| Crystal | Symmetry | System | Method | Remark | Result |
|---|---|---|---|---|---|
| β-gallium oxide | - | S_i, lowest-energy structure on the migration pathway | DFT-r2SCAN | a rival form or path lies close; not checked against measurements | lowest principal value of the elastic dipole (positive if it expands the crystal) (charge 0) 19.1 eV; middle principal value of the elastic dipole (positive if it expands the crystal) (charge 0) 21.4 eV; highest principal value of the elastic dipole (positive if it expands the crystal) (charge 0) 29.8 eV |
| gas-phase dissociative ionization e⁻ + GeCl2(thf) → GeCl(thf)⁺ + Cl + 2 e⁻ | - | thf: tetrahydrofuran | r²SCAN-D4//ωB97X-D3(BJ) | not checked against measurements | thermochemical threshold energy at 0 K 10.12 eV |
| Sc/V co-substituted Pca2₁ ZrO2 (Sc on 3.12% of cation sites, V on 3.12% of cation sites) | - | zero external stress, one Zr30ScVO64 SQS supercell, one domain, index 1 for the long axis and 3 for the polar axis, pointing along P relative to fluorite | r²SCAN+rVV10 | not checked against measurements | piezoelectric constant e33 -1.74 C/m²; piezoelectric constant e31 -2.20 C/m²; piezoelectric constant e32 -2.09 C/m²; piezoelectric constant e15 -0.39 C/m²; piezoelectric constant e24 0.72 C/m² |
| H interstitial in 5:1:6 (In:Ga:Zn) amorphous In-Ga-Zn oxide | - | H bound to a pair of Zn atoms at distances of 1.65 and 1.69 Å, q = -1, no O closer to H than the one at 2.47 Å | DFT-r2SCAN | a learned potential made the glass; this method's wavenumbers just missed their lab check | highest harmonic wavenumber of H 1517 cm-1; Bader charge of H -0.41 e |
| O-site F dopant in a-InGaZnO4 (3 K/ps quench) | - | O site originally coordinated by Zn (1.99 Å) and two In (2.03 and 2.05 Å) | HSE06 (relaxed in HSE06) | a learned potential made the glass; not checked against measurements; one site in one model; the ion has left its site, so it's more like an interstitial near a neutral vacancy | transition level below conduction band (+1/-1) -0.62 eV |
| Si | Fd-3m | in uniaxial strain normal to (110), lateral lattice held | DFT-r2SCAN | - | distance between the Si-Si neighbours that the load stretches most (at 33% tensile strain) 2.871 Å |
| tetragonal magnesium | I4/mmm | after r2SCAN structural relaxation | DFT-PBEsol | in the main functional it relaxed into a higher symmetry; the lattice has imaginary phonons at 295 K in one or more functionals | product ρλ of resistivity and mean free path (constant mean free path, along a) 7.64 ×10⁻¹⁶ Ω m²; product ρλ of resistivity and mean free path (constant mean free path, along c) 7.66 ×10⁻¹⁶ Ω m²; product ρλ of resistivity and mean free path (constant mean free path, from the conductivity's mean over directions) 7.65 ×10⁻¹⁶ Ω m² |
| (100) surface of tetragonal (P42/nmc) Hf0.5Zr0.5O2 | - | indexed on the primitive cell, with water at a chemical potential of -1.5 eV from a free molecule's energy at 0 K, lowest termination found | r²SCAN+rVV10 | this method missed its lab check | surface energy 1.55 J/m² |
| bond scission of adsorbed HCN that gives CN* and H* on ruthenium (0001) | - | - | RPBE//rev-vdW-DF2 | - | activation barrier from the adsorbed reactant 0.68 eV; energy of the transition state relative to the gas-phase reactant -0.54 eV |
| non-crystalline In-Ga oxide of metal composition In:Ga = 3:1 | - | O atom (neighbours In at 2.04 Å (which has 6 O), In at 2.07 Å (6 O), In at 2.12 Å (6 O)), defect-free quenched configuration #3, spectral broadening 1 eV, measured ZnO peak used as the energy calibration standard | r²SCAN with a full core hole | such values missed their lab check; a learned potential made the glass | onset of the O K-edge absorption (where the cross-section reaches 0.25 Mb) 531.29 eV; centroid of the O K-edge absorption (over 528 to 548 eV) 538.46 eV; peak energy of the O K-edge absorption (1st of 4 peaks) 533.6 eV; peak energy of the O K-edge absorption (2nd of 4 peaks) 535.3 eV; peak energy of the O K-edge absorption (3rd of 4 peaks) 538.1 eV; peak energy of the O K-edge absorption (4th of 4 peaks) 539.8 eV |
| oxidation of the Ge–H bond in the Ge cluster model Ge(GeH3)(OH)2-H by H2O2 in aqueous solution | - | concerted oxidation with 3 additional explicit waters, etchant concentration 1 mol L⁻¹ | ωB97M-V/SMD//B3LYP-D4 | this method missed its lab check; probably too high, as this functional overestimates saddles with a long O-O bond | Gibbs energy of the transition state relative to the separated reactants (Ge-O forms, H-O forms, Ge-H breaks, O-O breaks and 4 H transfers, 25 °C) 161.9 kJ/mol |
| polar orthorhombic (Pca21) HfO2 with Gd on 12.5% of the cation sites and Nb on 12.5% of the cation sites | - | stress-free, one quasi-random Hf24Gd4Nb4O64 cell, single domain, axis 1 the long one and 3 along the polarization as counted from fluorite | DFT-PBEsol | not checked against measurements | elastic constant C44 82 GPa; elastic constant C55 79 GPa; elastic constant C66 119 GPa |
| Si0.5Ge0.5(100)-(2×1) surface, each dimer atom capped by one H | - | etch step (*Si)2(*SiH)GeH + HF(g) → (*Si)(*SiH)GeHF + *SiH (HF breaking the Ge-Si back bond), 1.22 nm² cell, Ge site starting with one 1.54 Å bond to H and 2.40, 2.41 and 2.44 Å bonds to Si | rev-vdW-DF2//r²SCAN+rVV10 | r2SCAN+rVV10 missed its lab check on barriers; a lower path may exist; one random arrangement of the alloy | activation barrier (from the adsorbed state) 1.71 eV; transition-state energy (relative to the separated reactants) 1.52 eV; reverse barrier 1.23 eV; overall barrier (largest rise from any state to a later one) 1.71 eV |
| initially bare Ni(100), after adsorbing 4.2 N per nm² | - | reaction 1/2 N2(g) → N(surface), 0.96 nm² cell | rev-vdW-DF2//r²SCAN+rVV10 | r2SCAN+rVV10 missed its lab check; its electronic state is in doubt | mean reaction energy (from zero up to this coverage) -1.11 eV; mean reaction energy (from 1.0 per nm² up to this coverage) -1.12 eV |
| the Σ7 (41-50)[0001] symmetric tilt grain boundary in hcp Zr | - | - | DFT-r2SCAN | r2SCAN puts another bulk phase lower; a lower structure may exist; may depend on the cell's size; the boundary is a wide layer | shortest Zr-Zr distance 2.86 Å |
| hafnium substituting for gallium together with added hydrogen near the amorphous Al2O3/amorphous InGaZnO4 interface | - | distance from interface 1 into the amorphous InGaZnO4: 3.8 Å | DFT-HSE06 | one site in one model; includes a wider rearrangement of the stack; not checked against measurements | binding energy (positive if bound) relative to a free H atom (Fermi level at the VBM of amorphous InGaZnO4) 5.59 eV; binding energy (positive if bound) relative to a free H atom (Fermi level at mid-gap of amorphous InGaZnO4) 4.28 eV; binding energy (positive if bound) relative to a free H atom (Fermi level at the CBM of amorphous InGaZnO4) 2.96 eV |